| formula | system | theory | remark | result |
|---|---|---|---|---|
| Pca2₁ Hf0.5Zr0.5O2 with 6.25% La on cation sites, compensated by vacancies on 1.56% of O sites | film orientation (111), biaxial strain +3%, alloy model: one Hf15Zr15La2O63 SQS, domain state: single, tensor axes: 1 = long axis, 3 = P direction from the fluorite reference | r2SCAN+rVV10 | not checked against measurements | piezoelectric tensor component e33 -2.29 C m⁻²; piezoelectric tensor component e31 -6.11 C m⁻²; piezoelectric tensor component e32 -4.80 C m⁻²; piezoelectric tensor component e15 -0.51 C m⁻²; piezoelectric tensor component e24 0.72 C m⁻² |
| hydrolytic scission of the Si–O linkage of Si(NH2)2(OH)-OSiH3, a molecular model of silicon oxynitride, facilitated by H3PO4 in aqueous medium | 3 added explicit waters, c(etchant) = 1 mol/L, along the associative path | LC-ωPBE-D3(BJ)/SMD//B3LYP-D4 | this method missed its lab check; the change with temperature is unreliable; probably overstates the barrier, as another protonated group would leave first | lg(k/s⁻¹) per bond from Eyring theory at 80 °C and c(etchant) = 1 mol/L 4.1; lg(k/s⁻¹) per bond from Eyring theory at 160 °C and c(etchant) = 1 mol/L 5.5 |
| trigonal LN | Ru interstitial defect (Ru_i) | r2SCAN with HSE06 band edges | a lower state may be missing; less sure for a partly filled d or f shell; an unsure finite-size correction; a charge may not be stable; the host's gap is unsure; the guest may have taken a host atom's site | (4+/3+) charge transition level above the VBM 2.74 eV; (4+/3+) charge transition level below the CBM 2.29 eV |
| the reaction SiH3F* → SiH3* + F* on Mo(111) | - | rev-vdW-DF2 | it probably has a faster way to split; DFT didn't follow the whole path | TS F···Si distance (bond cleavage) 1.77 Å; magnitude of the imaginary frequency at the transition state in the rigid-slab approximation 298 cm^-1; q_Bader(ads) at the TS -0.78 e; E_ZPE(TS) − E_ZPE(IS) -0.03 eV |
| amorphous SiO2 with 4.1 OH per 100 Å² of surface | HfI4 adsorbed on a full inhibitor layer of acetic acid (bound by AcOH + OH* → C2H3O2* + H2O; 3.4 per nm²), less one molecule per cell,, simulation cell cross-section 1.45 nm² | rev-vdW-DF2//r2SCAN+rVV10 | not checked against measurements; one patch of a glass that a learned potential made; the slab has a lower form | molecular ΔE_ads (negative for binding) -1.11 eV |
| H-covered Cu(111) at a coverage of 1.5 H atoms/nm², starting from the clean surface | reaction H(g) → H(surface), 0.66 nm^2 surface supercell | rev-vdW-DF2//r2SCAN+rVV10 | r2SCAN+rVV10 missed its lab check | average ΔE of reaction over the coverage range from zero to the present coverage -2.63 eV |
| dissociative ionization of gaseous RhH(PF3)3 into Rh(PF3)3 + H⁺ + 2 e⁻ by electron impact | - | r2SCAN-D4//ωB97X-D3(BJ) | not checked against measurements | minimum energy thermochemically required for the reaction at 0 K 16.70 eV |
| amorphous Si3N4 with 4.3 NH2 and 4.3 NH per nm², carrying the product of N-H* + Mo(NtBu)2(NMe2)2 → N-Mo(NtBu)2(NMe2)* + HNMe2 | reaction Mo(NtBu)2(NMe2)* + H2 → MoH(NtBu)2* + HNMe2, simulation cell cross-section 2.33 nm² | HSE06-D3(BJ)//r2SCAN+rVV10 | not checked against measurements; its edge-sharing tetrahedra may be unusually reactive; one patch of a glass that a learned potential made; the adsorbed and transition states count from slightly different forms of the surface; the reference surface relaxed to a lower form; the slab has a lower form | activation energy from the adsorbed state 1.38 eV |